Simulation summary

crystal, case, method, remark, result
a-InZnO (In:Zn = 1:5), "O atom (bonded to 2 In and 2 Zn; 2.84 Å from the defect) at an O vacancy (charge 0; the missing O was bonded to 2 In and 2 Zn; nearest metals In at 1.2 Å, Zn at 2.0 Å, In at 2.5 Å, Zn at 2.7 Å and Zn at 3.6 Å)", HSE06 on r²SCAN geometries, such values missed their lab check; a learned potential made the glass, ¹⁷O quadrupolar coupling constant C_Q -3.43 MHz
amorphous In-Ga-Zn-O (In:Ga:Zn = 2:3:1), "O atom (bonded to 2 In and 2 Ga; 3.45 Å from the defect) at interstitial H (charge +1; as a hydroxyl; nearest metals Ga at 2.5 Å, In at 2.6 Å, Ga at 2.7 Å, In at 2.9 Å and Ga at 2.9 Å)", HSE06 on r²SCAN geometries, such values missed their lab check; a learned potential made the glass, ¹⁷O quadrupolar coupling constant C_Q 2.47 MHz
a-GaZnO (Ga:Zn = 5:1), "O atom (bonded to 3 Ga; 3.68 Å from the defect) at an O vacancy (charge +2; the missing O was bonded to 3 Ga; nearest metals Ga at 2.6 Å, Ga at 2.7 Å, Ga at 2.8 Å, Ga at 3.0 Å and Ga at 3.4 Å)", HSE06 on r²SCAN geometries, such values missed their lab check; a learned potential made the glass, ¹⁷O quadrupolar coupling constant C_Q -4.83 MHz
a-GaZnO (Ga:Zn = 1:5), "O atom (bonded to 4 Zn at 1.96 to 2.01 Å), quenched structure 6, no defects", LAK on r²SCAN geometries, such values missed their lab check; a learned potential made the glass, ¹⁷O quadrupolar coupling constant C_Q 2.00 MHz
amorphous In-Ga-Zn-O (In:Ga:Zn = 2:1:2), "O atom (bonded to 1 In, 1 Ga and 1 Zn; 2.68 Å from the defect) at interstitial H (charge +1; as a hydroxyl; nearest metals Zn at 2.5 Å, Ga at 2.5 Å, Zn at 2.5 Å, In at 2.7 Å and In at 2.7 Å)", r2SCAN meta-GGA, such values missed their lab check; a learned potential made the glass; includes a lasting rearrangement of the glass, ¹⁷O quadrupolar coupling constant C_Q 4.22 MHz; ηQ 0.77
amorphous In-Ga-Zn oxide (In:Ga:Zn = 3:2:1), "O atom (bonded to 3 In and 2 Zn; 3.55 Å from the defect) at interstitial H (charge +1; as a hydroxyl; nearest metals In at 2.3 Å, In at 2.5 Å, In at 2.6 Å, Zn at 2.7 Å and In at 2.8 Å)", LAK on r²SCAN geometries, "such values missed their lab check; a learned potential made the glass; the sign means little, as η is near 1", ¹⁷O quadrupolar coupling constant C_Q -1.22 MHz
a-InGaO (In:Ga = 1:1), "O atom (bonded to 1 In and 2 Ga at 1.81 to 2.13 Å), quenched structure 8, no defects", LAK on r²SCAN geometries, such values missed their lab check; a learned potential made the glass, ¹⁷O quadrupolar coupling constant C_Q 5.65 MHz
a-InGaO (In:Ga = 1:5), "O atom (bonded to 1 In and 2 Ga; 2.90 Å from the defect) at an O vacancy (charge 0; the missing O was bonded to 1 In and 2 Ga; nearest metals Ga at 1.5 Å, In at 1.8 Å, Ga at 2.3 Å, Ga at 3.2 Å and Ga at 3.4 Å)", r2SCAN meta-GGA, such values missed their lab check; a learned potential made the glass, ¹⁷O quadrupolar coupling constant C_Q 5.03 MHz; ηQ 0.41
a-InGaO (In:Ga = 1:2), "O atom (bonded to 2 In and 1 Ga; 1.59 Å from the defect) at interstitial H (charge +1; as a hydroxyl; nearest metals In at 2.5 Å, In at 2.5 Å, In at 2.7 Å, Ga at 2.7 Å and Ga at 2.7 Å)", LAK on r²SCAN geometries, such values missed their lab check; a learned potential made the glass, ¹⁷O quadrupolar coupling constant C_Q 3.72 MHz
a-InGaZnO4 (cooling rate 270 K/ps), "O atom (neighbours Ga at 1.85 Å (which has 2 O), Ga at 1.92 Å (5 O), In at 2.16 Å (6 O); 2.54 Å from the defect) at an O vacancy with one H 2.7 Å away (charge -1; as H on metal; the missing O was bonded to 1 In, 1 Ga and 1 Zn; the metals nearest to the vacant site are In at 1.3 Å, Ga at 1.6 Å, Zn at 2.7 Å, In at 3.1 Å and Ga at 3.4 Å)", r2SCAN meta-GGA, "such values missed their lab check; a learned potential made the glass; metals trap two of the electrons, and in HSE06 such forms are almost never as stable as charge +1; the sign means little, as η is near 1", ¹⁷O quadrupolar coupling constant C_Q 4.34 MHz; ηQ 0.91
a-InZnO (In:Zn = 2:1), "O atom (bonded to 3 In and 1 Zn at 2.09 to 2.20 Å), quenched structure 3, no defects", LAK on r²SCAN geometries, such values missed their lab check; a learned potential made the glass, ¹⁷O quadrupolar coupling constant C_Q 3.15 MHz
amorphous In-Ga-Zn oxide (In:Ga:Zn = 1:3:6), "O atom (bonded to 2 In and 2 Zn; 3.19 Å from the defect) at an O vacancy with one H 2.4 Å away (charge -1; as H on metal; the missing O was bonded to 2 In, 1 Ga and 1 Zn; the metals nearest to the vacant site are In at 1.7 Å, Ga at 1.9 Å, Zn at 2.3 Å, In at 2.6 Å and Zn at 3.4 Å)", LAK on r²SCAN geometries, "such values missed their lab check; a learned potential made the glass; it may ionize in a larger cell; metals trap two of the electrons, and in HSE06 such forms are almost never as stable as charge +1", ¹⁷O quadrupolar coupling constant C_Q -1.21 MHz
a-GaZnO (Ga:Zn = 1:1), "O atom (bonded to 2 Ga and 2 Zn; 2.98 Å from the defect) at interstitial H (charge -1; as H on metal; nearest metals Zn at 1.6 Å, Zn at 1.7 Å, Ga at 3.2 Å, Ga at 3.2 Å and Ga at 3.5 Å)", LAK on r²SCAN geometries, such values missed their lab check; a learned potential made the glass; usually not the lowest form at this charge; includes a lasting rearrangement of the glass, ¹⁷O quadrupolar coupling constant C_Q -2.40 MHz
amorphous In-Ga-Zn oxide (In:Ga:Zn = 5:1:6), "O atom (bonded to 1 In and 3 Zn; 2.89 Å from the defect) at interstitial H (charge +1; as a hydroxyl; nearest metals In at 2.6 Å, Zn at 2.7 Å, In at 2.8 Å, In at 2.8 Å and Ga at 2.9 Å)", r2SCAN meta-GGA, such values missed their lab check; a learned potential made the glass, ¹⁷O quadrupolar coupling constant C_Q -1.56 MHz; ηQ 0.86
amorphous In2O3, "O atom (bonded to 4 In; 3.20 Å from the defect) at an O vacancy holding two H (charge +2; as one H on metal and a hydroxyl; the missing O was bonded to 4 In; nearest metals In at 2.1 Å, In at 2.1 Å, In at 2.4 Å, In at 2.6 Å and In at 3.5 Å)", HSE06 on r²SCAN geometries, such values missed their lab check; a learned potential made the glass, ¹⁷O quadrupolar coupling constant C_Q -2.59 MHz
amorphous In-Ga-Zn oxide (In:Ga:Zn = 2:1:1), "O atom (bonded to 2 In and 1 Zn; to 3 In and 1 Zn without the defect; 2.10 Å from the defect) at interstitial H (charge -1; as a hydroxyl; nearest metals Zn at 2.6 Å, In at 2.7 Å, In at 3.0 Å, In at 3.1 Å and In at 3.1 Å)", HSE06 on r²SCAN geometries, "such values missed their lab check; a learned potential made the glass; metals trap two of the electrons, and in HSE06 such forms are almost never as stable as charge +1; includes a lasting rearrangement of the glass", ¹⁷O quadrupolar coupling constant C_Q 3.12 MHz